Calculated properties

anatase TiO2 [I41/amd], nitrogen atom occupying an oxygen lattice site (NO) by HSE => metastable (3+/2+) level relative to the valence band maximum 1.83 eV, metastable (3+/2+) level's depth below the conduction band minimum 1.82 eV, metastable (2+/+) level relative to the valence band maximum 2.68 eV, metastable (2+/+) level's depth below the conduction band minimum 0.96 eV, metastable (+/0) level relative to the valence band maximum 1.83 eV, metastable (+/0) level's depth below the conduction band minimum 1.82 eV
baddeleyite (ZrO2), carbon–magnesium defect pair (CO–MgZr) by r²SCAN => metastable (2−/3−) level relative to the valence band maximum 3.18 eV, metastable (3−/4−) level relative to the valence band maximum 2.81 eV
HfSiO4 [I41/amd], phosphorus–phosphorus defect pair (PSi–PSi) by r²SCAN (remark: some electrons of P_Si–P_Si(-4) may be the host's own; P_Si–P_Si(-4) may not be converged) => metastable (3−/4−) level relative to the valence band maximum 5.36 eV
hexagonal La2O3 [P-3m1], germanium–silicon defect pair (GeLa–SiLa) by HSE => metastable (2+/+) level relative to the valence band maximum 3.64 eV, metastable (2+/+) level's depth below the conduction band minimum 1.67 eV, metastable (+/0) level relative to the valence band maximum 2.38 eV, metastable (+/0) level's depth below the conduction band minimum 2.93 eV, metastable (0/−) level relative to the valence band maximum 4.83 eV, metastable (0/−) level's depth below the conduction band minimum 0.48 eV
HfZrO4 [Pc], fluorine–magnesium defect pair (FO–MgHf), atomically ordered alloy by HSE => metastable (0/−) level relative to the valence band maximum 0.79 eV, metastable (0/−) level's depth below the conduction band minimum 4.79 eV
zinc blende GaP [F-43m], hydrogen in an interstitial position (H(i)) by r²SCAN => metastable (+/0) level relative to the valence band maximum 1.31 eV, metastable (0/−) level relative to the valence band maximum 0.74 eV
monoclinic HfO2 [P21/c], La on Hf's site next to S on O's site by HSE (remark: the host may rearrange around La_Hf–S_O(+7); La_Hf–S_O(+7) may not be converged; a level of La_Hf–S_O may be missing) => metastable (7+/6+) level relative to the valence band maximum 0.78 eV, metastable (7+/6+) level's depth below the conduction band minimum 4.91 eV
ZrSiO4 [I41/amd], vacancy of O next to a vacancy of Si by HSE (remark: the host may rearrange around v_O–v_Si(+1); v_O–v_Si can rearrange into a lower defect) => metastable (+/0) level relative to the valence band maximum 2.59 eV, metastable (+/0) level's depth below the conduction band minimum 3.86 eV
cubic Y2O3 [Ia-3], N on O's site by HSE => metastable (4+/3+) level relative to the valence band maximum 1.36 eV, metastable (4+/3+) level's depth below the conduction band minimum 4.30 eV, metastable (3+/2+) level relative to the valence band maximum 1.20 eV, metastable (3+/2+) level's depth below the conduction band minimum 4.46 eV, metastable (2+/+) level relative to the valence band maximum 2.06 eV, metastable (2+/+) level's depth below the conduction band minimum 3.60 eV
α-quartz GeO2 [P3121], Ge vacancy by r²SCAN (remark: v_Ge(-4) may not be converged; v_Ge can rearrange into a lower defect) => metastable (3−/4−) level relative to the valence band maximum 3.24 eV
corundum (Al2O3), carbon–nitrogen defect pair (CAl–NO) by HSE (remark: C_Al–N_O(-6) can rearrange into a lower defect; C_Al–N_O(-6) has rearranged away from the named sites; some electrons of C_Al–N_O(-6) may be the host's own; C_Al–N_O(-6) may not be converged; the host may rearrange around C_Al–N_O(-6)) => metastable (5−/6−) level relative to the valence band maximum 7.58 eV, metastable (5−/6−) level's depth below the conduction band minimum 0.52 eV
α-quartz SiO2 [P3221], arsenic–boron defect pair (AsSi–BSi) by HSE (remark: the host may rearrange around As_Si–B_Si(-2)) => metastable (−/2−) level relative to the valence band maximum 5.22 eV, metastable (−/2−) level's depth below the conduction band minimum 2.56 eV
wurtzite AlN [P63mc], boron–sulfur defect pair (BAl–SN) by r²SCAN => metastable (+/0) level relative to the valence band maximum 4.50 eV, metastable (0/−) level relative to the valence band maximum 4.58 eV
c-In2O3, tin–vacancy defect pair (SnIn–VIn) by HSE (remark: the host may rearrange around Sn_In–v_In(+1)) => metastable (+/0) level relative to the valence band maximum 1.90 eV, metastable (+/0) level's depth below the conduction band minimum 0.71 eV
β-Ga2O3 [C2/m], germanium–nitrogen defect pair (GeGa–NO) by HSE (remark: Ge_Ga–N_O(+5) is lower with its parts further apart; Ge_Ga–N_O(+5) may not be converged) => metastable (5+/4+) level relative to the valence band maximum 0.95 eV, metastable (5+/4+) level's depth below the conduction band minimum 3.23 eV
wurtzite GaN [P63mc], aluminum–gallium defect pair (Al(Ga)–Ga(i)) by r²SCAN (remark: the host may rearrange around Al_Ga–Ga_i(+1)) => metastable (2+/+) level relative to the valence band maximum 1.49 eV
bromellite (BeO), hydrogen–hydrogen defect pair (H(i)–H(i)) by HSE => metastable (−/2−) level relative to the valence band maximum 5.26 eV, metastable (−/2−) level's depth below the conduction band minimum 4.31 eV
beta-Si3N4, phosphorus atom occupying a silicon lattice site (PSi) by PBE0 (remark: some electrons of P_Si(-3) may be the host's own) => metastable (2−/3−) level relative to the valence band maximum 5.08 eV
C [Fd-3m], arsenic–silicon defect pair (AsC–SiC) by r²SCAN => metastable (+/0) level relative to the valence band maximum 4.12 eV, metastable (0/−) level relative to the valence band maximum 3.78 eV
zinc blende GaAs, oxygen–tin defect pair (OAs–SnGa) by r²SCAN => metastable (2+/+) level relative to the valence band maximum 0.01 eV, metastable (+/0) level relative to the valence band maximum 0.00 eV
cubic Sc2O3, fluorine–vacancy defect pair (FO–VSc) by r²SCAN => metastable (0/−) level relative to the valence band maximum 0.67 eV, metastable (−/2−) level relative to the valence band maximum 0.68 eV
tetragonal SrTiO3, strontium vacancy (VSr) by HSE (remark: sensitive to the host's soft mode; the perfect host can distort, which the reference lacks) => metastable (−/2−) level relative to the valence band maximum 0.30 eV, metastable (−/2−) level's depth below the conduction band minimum 3.08 eV
InGaZnO4 [P2/m], Ga vacancy, an ordered alloy by PBE0 (remark: v_Ga can rearrange into a lower defect) => metastable (−/2−) level relative to the valence band maximum 1.85 eV, metastable (2−/3−) level relative to the valence band maximum 2.00 eV